Computed values

compound	symmetry	system	theory	remark	result	observed
NaLaGe2O6	I-42m	-	DFT (PBEsol)	-	density 6.282 g/cm³; mean distance to the nearest neighbour 2.010 Å; lattice constant a 5.278 Å; lattice constant c 7.651 Å; mean distance from the Ge site to its 6 nearest neighbours 1.900 Å	-
LaScO3	P3m1	-	DFT (PBE)	-	density 5.427 g/cm³; mean distance to the nearest neighbour 2.195 Å; lattice constant a 3.710 Å; lattice constant c 5.952 Å; mean distance from the Sc site to its 4 nearest neighbours 2.109 Å	LaScO3 (perovskite, Pnma): density = 5.786 g/cm³ (from unit-cell volume)
Sn2CdSeTe2	P3m1	-	DFT (PBE)	-	density 6.363 g/cm³; mean distance to the nearest neighbour 3.053 Å; lattice constant a 4.397 Å; lattice constant c 10.66 Å; mean distance from the Cd site to its 6 nearest neighbours 3.011 Å	-
ZrCrN2	P-6m2	-	DFT (PBEsol)	not the ground state	density 5.783 g/cm³; mean distance to the nearest neighbour 2.093 Å; lattice constant a 3.625 Å; lattice constant c 4.321 Å; mean distance from the Cr site to its 5 nearest neighbours 2.120 Å	-
CuTaCo2	P4/mmm	-	DFT (PBE)	-	density 11.84 g/cm³; mean distance to the nearest neighbour 2.544 Å; lattice constant a 3.064 Å; lattice constant c 5.415 Å; mean distance from the Cu site to its 8 nearest neighbours 2.534 Å	-
PbSi2C2Sn	Imm2	under 3 GPa	r2SCAN meta-GGA	-	density 6.418 g/cm³; mean distance to the nearest neighbour 2.067 Å; mean distance from the Pb site to its 2 nearest neighbours 2.853 Å	-
Be12Ni	I4/mmm	-	DFT (PBE)	-	density 2.597 g/cm³; mean distance to the nearest neighbour 2.138 Å; lattice constant a 7.179 Å; lattice constant c 4.140 Å; mean distance from the Ni site to its 20 nearest neighbours 2.633 Å	-
RhCuAl	Fmmm	-	DFT (PBEsol)	-	density 7.928 g/cm³; mean distance to the nearest neighbour 2.467 Å; lattice constant a 4.773 Å; lattice constant b 7.334 Å; lattice constant c 9.260 Å; mean distance from the Rh site to its first shell of neighbours 2.582 Å	-
LiI	Fm-3m	(001)-plane biaxial strain: -2%	DFT (PBEsol)	-	density 4.447 g/cm³; mean distance to the nearest neighbour 2.892 Å; shortest distance from Li to its first shell of neighbours 2.892 Å; longest distance from Li to its first shell of neighbours 2.987 Å; strain normal to the (001) plane 1.228 %	unstrained LiI (B1, Fm-3m): density = 4.06 g/cm³
ordered Mg0.5Cd0.5In2O4	F-43m	uniaxial [110] strain of -2%	DFT (PBEsol)	-	density 6.450 g/cm³; mean distance to the nearest neighbour 2.126 Å; shortest distance from O to its first shell of neighbours 2.055 Å; longest distance from O to its first shell of neighbours 2.217 Å; mean transverse strain 0.661 %	-
BiAlSe3	R-3c	-	DFT (PBEsol)	-	density 6.797 g/cm³; mean distance to the nearest neighbour 2.594 Å; lattice constant a 7.058 Å; lattice constant c 16.07 Å; mean distance from the Bi site to its 3 nearest neighbours 2.872 Å	-
SrFeNO2	P4/mmm	-	DFT (PBEsol)	-	density 5.732 g/cm³; mean distance to the nearest neighbour 2.026 Å; lattice constant a 3.934 Å; lattice constant c 3.546 Å; mean distance from the N site to its 2 nearest neighbours 1.773 Å	-